## copper (space group Fm-3m, No. 225), (100) cleavage through a layer of substitutional Sn on Cu sites, Sn at the cleaved surface after relaxation, Sn areal density 3.92 nm⁻², i.e. 1 per 4 in-plane primitive cells, uncharged cell, interlayer spacing 1.79 Å at the cut
DFT-r2SCAN results
work function (of the face with Sn): 4.50 eV